Simulation summary

compound, symmetry, case, theory, remark, result
Sc2PdSi2, -, "(100) film, about 13 Å thick (on the ordered crystal's own axes), with Zr for the outermost Sc", rev-vdW-DF2, -, E_vac − EF 3.95 eV
Fe15Pd, Pm-3m, "neutral Pd-on-Fe antisite (site 1 of 4), 32-atom cell", LDA (VWN), -, D(E) averaged from about 0.4 eV below to about 0.4 eV above EF 0.995 states/eV per atom; spin polarisation near the Fermi level -2.48 %; total spin magnetic moment of the cell 72.59 Bohr magnetons; highest spin moment of any atom 2.576 Bohr magnetons
MnRh3Pt, "P21/m, no. 11", -, PBEsol, not the ground state, volume 13.6 Å³ per atom
(10-10) Pd2NiTe6 surface, "P-31m, no. 162", 6.0 Å film, r²SCAN+rVV10, -, γ_surf 0.78 J/m^2
Sr2AlGeP, P21/m, "(010) surface, 4.2 Å film", r²SCAN+SOC, doubtful: it includes the strain energy of another functional's geometry, γ_surf 0.61 J/m^2
(010) InAl3AsSb3 surface, "Cm, no. 8", 8.7 Å film, r²SCAN+SOC, doubtful: it includes the strain energy of another functional's geometry, γ_surf 0.56 J/m^2
ZrMoWO8, "P3m1, no. 156", -, PET-OMat-S+D3(BJ) (machine-learned potential), -, incompressibility 34 GPa
Ag2CuAl4, "Imm2, no. 44", -, EAM (force field), -, volume 16.1 Å³ per atom
(11-20) LiBa2AgP2 surface, "P-6m2, no. 187", 8.9 Å film, N12, -, VBM depth below vacuum 2.80 eV
SrRh2SiGe, "I4mm, no. 107", "Vac_Rh×, 25-atom cell", r²SCAN, -, D(E) averaged from about 0.4 eV below to about 0.4 eV above EF 0.333 states/eV per atom
(110) NbW2Ge2Si4 surface, "I4mm, no. 107", 6.9 Å film, BLYP, doubtful: it includes the strain energy of another functional's geometry, γ_surf 1.36 J/m^2
(100) UCuAs2 surface, "P4/nmm, no. 129", 7.8 Å film, LDA, -, E_vac − EF 4.40 eV
ZrTiAs, -, "(100) film, about 8 Å thick, with V for the outermost Ti", r²SCAN, doubtful, E_vac − EF 3.90 eV
(11-20) RuNi surface, "P3m1, no. 156", 5.2 Å film, r²SCAN, -, calculated energy band gap 0.00 eV
ZrNb2N3, "P-6m2, no. 187", "Nb_Zr×, 48-atom cell, from the pure elements", MACE-MPA-0 (machine-learned potential), -, formation enthalpy 1.22 eV
(100) Cu2AlBSe4 surface, "I-4, no. 82", 13.4 Å film, PET-MAD-S 1.6 (machine-learned potential), -, γ_surf 0.87 J/m^2